r2SCAN meta-GGA run on Rh7Al [Fm-3m], neutral Al vacancy defect, supercell size: 32 atoms finished: mean outward NN displacement Δr around the defect = -0.021 Å, maximum atomic displacement in the host lattice = 0.021 Å
mBJ run on Ca2AsI [P3m1], Sn-for-As substitution, doped with 11.1% tin (remark: doubtful) finished: calculated largest gap near E_F = 0.931 eV
HSE06 hybrid DFT run on Ag2GaAlO4 [I-4] finished: calculated E_gap = 2.00 eV
optB88-vdW run on PdNb2S6 [C2/m], freestanding sheet, 1 layer thick finished: cleaving energy = 0.46 J m-2
DFT-LDA run on YRu2CP [Cmcm] finished: N(E) within ~0.4 eV of E_F = 0.374 states/eV per atom
SCAN+rVV10 run on Al7N2As5 [Cm], Te-for-As substitution (site 3 of 3), on 1 of 10 sublattice sites (remark: doubtful: it includes the strain energy of another functional's geometry) finished: ΔE_sub = 0.82 eV
HSE06 hybrid DFT run on Fe5Co4Ni(110) surface [P4/m], slab thickness = 8.8 Å finished: calculated E_gap = 0.00 eV
r²SCAN+D3(BJ) run on Cs4Au2AsBi [Amm2], neutral As vacancy defect, supercell size: 32 atoms finished: highest spin moment of any atom = 0.049 μ_B
DFT (PBEsol) run on Ta2RuCo5 [Cmmm], Zr-for-Ta substitution, on 1 of 8 sublattice sites finished: ΔE_sub = 0.32 eV
PET-OMat-S (machine-learned potential) run on In5Ga3NAs7 [R3] finished: Hill-averaged shear modulus G_H = 23.60 GPa, isotropic Young's modulus in the Voigt–Reuss–Hill (VRH) scheme = 61.31 GPa, elastic stiffness c11 = 90.08 GPa, elastic stiffness c12 = 41.89 GPa, elastic stiffness c13 = 32.37 GPa, elastic stiffness c33 = 70.39 GPa
r2SCAN meta-GGA run on Ta8Co [I4/mmm], (110) surface, 20.3 Å film finished: N(E) within ~0.2 eV of E_F = 0.908 states/eV per atom
HSEsol run on Rb2Au2SeTe(010) surface [Amm2], slab thickness = 10.5 Å (remark: doubtful: it includes the strain energy of another functional's geometry) finished: surface energy per unit area = 0.15 J m-2
optB88-vdW run on Sc2TiZn6 [P6/mmm] finished: total magnetic moment per atom = 0.09 μB per atom
r2SCAN meta-GGA run on TiTe [P4/nmm], sheet, 1 layer finished: N(E) within ~0.2 eV of E_F = 0.794 states/eV per atom
HSE06 hybrid DFT run on Hf5C4N(100) surface [C2/m], slab thickness = 4.7 Å finished: N(E) within ~0.2 eV of E_F = 0.613 states/eV per atom
r²SCAN+D3(BJ) run on Nb2MoVS8 [P-6m2] finished: N(E) within ~0.4 eV of E_F = 0.275 states/eV per atom, DOS spin polarization near E_F = -38.27 %, highest spin moment of any atom = 1.005 μ_B
r²SCAN+SOC run on Rh3Sn [Pm-3m], Sb-for-Sn substitution, on 1 of 8 sublattice sites finished: N(E) within ~0.4 eV of E_F = 0.977 states/eV per atom
r²SCAN+rVV10 run on ScInSi2O7 [C2] finished: hole effective mass (harmonic mean over directions) = 2.384 m₀
HSEsol run on L21 Co2FeSi, Rh-for-Co substitution, on 1 of 16 sublattice sites finished: N(E) within ~0.4 eV of E_F = 0.114 states/eV per atom, DOS spin polarization near E_F = 99.51 %, net spin magnetization integrated over the cell = 48 μ_B, highest spin moment of any atom = 3.328 μ_B
SevenNet-l3i5+D3(BJ) (machine-learned potential) run on ordered InP0.6As0.4 [C2] (remark: without LO-TO splitting) finished: highest Γ-point phonon frequency = 325 1/cm
PBEsol+D3(BJ) run on RbSrCl2Br(100) surface [P4/mbm], slab thickness = 11.4 Å finished: ionization potential (IP) = 6.64 eV
r²SCAN+D3(BJ)-ATM run on LaRuNAs [P4/nmm], neutral N vacancy defect, 32-site supercell, all Δμ = 0 relative to the elemental phases finished: formation energy E_f = 1.46 eV
DFT (PBEsol) run on CaIr2In7(100) surface [I4/mmm], slab thickness = 6.8 Å finished: E_vac − E_F = 4.10 eV
DFT-LDA run on Ba2TlPCl2 [P-6m2], neutral Tl-on-Ba antisite, supercell size: 24 atoms finished: net spin magnetization integrated over the cell = 0.967 μ_B, highest spin moment of any atom = 0.060 μ_B
MGGAC run on KHg4BiAs2 [P4mm] finished: N(E) within ~0.4 eV of E_F = 0.301 states/eV per atom
r2SCAN meta-GGA run on Ta3In(110) surface [P4/mmm], slab thickness = 9.6 Å finished: ⟨d_NN⟩ = 2.789 Å, film thickness (nucleus to nucleus) = 8.119 Å, minimum atomic pair distance r_min = 2.689 Å
DFT-LDA run on CaSc4Zn5(101) surface [P4/mmm], slab thickness = 6.6 Å finished: calculated E_gap = 0.00 eV
DFT (PBEsol) run on Y2Sc5N7 [Immm], Pb substituting for Y, 1 in 4 finished: N(E) within ~0.4 eV of E_F = 0.141 states/eV per atom
r2SCAN meta-GGA run on Ni2AuIn [P4/mmm], neutral Ni vacancy defect, supercell size: 32 atoms finished: mean outward NN displacement Δr around the defect = -0.010 Å, maximum atomic displacement in the host lattice = 0.086 Å
DFT (PBEsol) run on Cr2O3, (010)-oriented film, thickness ≈ 8 Å, V substituted for the outermost Cr finished: E_vac − E_F = 4.00 eV
DFT (PBEsol) run on CsScS2 [R3m] finished: wavenumber of the lowest-lying optical phonon at the Brillouin zone centre (negative if imaginary) = 71.65 1/cm
MACE-MPA-0 (machine-learned potential) run on Ag3AuGa3 [Amm2] finished: frequency of the highest optical mode at Γ in the computed cell = 136.7 1/cm